rhombohedral chromium silicon telluride (R-3, #148), two-dimensional (2D) nanosheet, thickness 1 layer
functional: DFT (LDA)
E_vac − E_CBM: 4.81 eV

trigonal Ga3Al3As5Sb (P3m1, #156)
functional: DFT-PBE
ΔEf: -0.34 eV/atom

monoclinic HfTi2Nb3CN5 (Cm, #8)
functional: DFT-PBEsol
calculated energy gap: 0.00 eV

trigonal ordered MoVSe0.5Te3.5 (P3m1, #156)
functional: DFT-HSE06
highest spin moment of any atom: 1.380 μB

orthorhombic ordered SnS1.5Se0.5 (Imm2, #44), P dopant on a Se site, on 1 of 4 sublattice sites
functional: DFT-PBE
remark: doubtful
net spin magnetization integrated over the cell: 0.208 μB
highest spin moment of any atom: 0.075 μB

tetragonal TaTiPN (I-4m2, #119)
functional: SevenNet-0 (machine-learned potential)
remark: doubtful: the cell and its end members may not have kept one structure
alloy formation enthalpy from the P4/mmm parent compounds TaTiN2 and TaTiP2: 215.7 meV atom⁻¹

tetragonal CoAl6 (I4/mmm, #139)
functional: SevenNet-l3i5 (machine-learned potential)
lowest zone-center optical phonon frequency (negative if imaginary): 45.07 cm^-1

orthorhombic iron monoboride (Cmcm, #63), Cr dopant on a Fe site, 25% Cr substitution
functional: DFT-r2SCAN
mean density of states in a window of roughly ±0.4 eV centred on EF: 0.437 states/eV per atom
spin polarization near the Fermi level: -26.22 %
net spin magnetization integrated over the cell: 6.933 μB
highest spin moment of any atom: 2.048 μB

rhombohedral Ti3AlC (R-3m, #166), N dopant on a C site, on 1 of 7 sublattice sites
functional: DFT-r2SCAN
ΔE_sub: -1.72 eV

(100) monoclinic tetratantalum hafnium pentacarbide surface (C2/m, #12), 13.7 Å thick
functional: DFT-r2SCAN
remark: doubtful: it includes the strain energy of another functional's geometry
surface energy γ: 3.72 J/m2

alpha-Al2O3 (R-3c), (0001) surface, 4.3 Å film
functional: WC
E_vac − E_CBM: 2.17 eV
lab value: Al2O3 (amorphous): electron affinity 3 eV

TiAl2 (Cmmm), (010) surface, 6.0 Å film
functional: DFT-PBE
remark: doubtful: it includes the strain energy of another functional's geometry
surface energy γ: 1.55 J/m2

delta-gallium selenide
functional: rev-vdW-DF2
electron effective mass: 0.10 m_0
lab value: GaSe (phase not stated): electron mass 0.5 m_e (in the basal plane)

(100) orthorhombic PbGeSSe surface (Pmn21, #31), 10.2 Å thick
functional: revTPSS
calculated energy gap: 0.53 eV

AuCrS2 (R-3m), neutral S vacancy, 32-atom cell
functional: DFT-PBEsol
net spin magnetization integrated over the cell: 0.000 μB
highest spin moment of any atom: 2.576 μB

(100) orthorhombic hafnium oxide surface (Pca21, #29), 7.9 Å thick
functional: DFT-PBE
E_vac − E_CBM: 2.95 eV
lab value: HfO2 (phase not stated): electron affinity 2.5 eV

Hf3SnSe2S6, two-dimensional (2D) nanosheet
functional: DFT-r2SCAN
E_vac − E_CBM: 6.27 eV

VNiSi (F-43m), (110) surface, 5.7 Å film
functional: DFT-PBEsol
WF: 4.71 eV

(11-20) wurtzite mercury selenide surface, 8.7 Å thick
functional: DFT-PBEsol
surface energy γ: 0.16 J/m2

rhombohedral ordered Y2Hf1.5Zr0.5O7 (R-3m, #166)
functional: DFT-PBE
remark: doubtful
harmonic average of the effective mass of holes over crystal directions: 0.793 m_0

monoclinic ordered Hf0.5Ti0.5IrSi2 (Pm, #6), Zn dopant on a Si site (site 4 of 4), doped with 12.5% zinc, biaxially strained by +2% in the ordered crystal's own (001) plane
functional: DFT-PBEsol
lattice parameter along the a axis: 4.782 Å
lattice constant b: 3.942 Å
c-axis lattice parameter: 6.276 Å
average of the 9 shortest interatomic distances from the doping site: 2.636 Å
atomic volume change ΔΩ/Ω0: 0.341 %

(010) orthorhombic titanium dioxide surface (Pnma, #62), 3.8 Å thick
functional: DFT-HSE06
calculated energy gap: 5.22 eV
lab value: bulk TiO2 (phase not stated): band gap 3.0 eV (298 K)

β-bismuth tetratitanate
functional: DFT-PBEsol
lattice parameter along the a axis: 14.68 Å
lattice constant b: 3.769 Å
c-axis lattice parameter: 10.14 Å
β angle of the conventional unit cell: 132.8 deg

(100) monoclinic Nb2Mo3 surface (C2/m, #12), 19.6 Å thick
functional: DFT-PBEsol
mean density of states in a window of roughly ±0.2 eV centred on EF: 0.644 states/eV per atom